Compound  System  Functional  Remark  Result
α-quartz SiO2(10-10) with 7.6 vicinal silanols per nm²  surface O atom (bonded to H and Si; accepting an H bond from O, donating an H bond to O; 0.3 Å below the surface's top heavy atom; one of 5 alike)  HSE06 ΔSCF on r²SCAN+rVV10 geometries  its lab check passed, but had no case like this  O 1s CEBE (vs. vacuum, calibrated to one measured line) 538.89 eV; O 1s chemical shift referenced to the substrate's own O 1s line 0.80 eV
amorphous InGaZnO₄  In atom (bonded to 5 O at 2.05 to 2.23 Å), defect-free, quenched sample 3  LAK on r²SCAN geometries  such values missed their lab check, which had only other elements; a learned potential made the glass  nuclear quadrupole interaction constant C_Q(¹¹⁵In) 303 MHz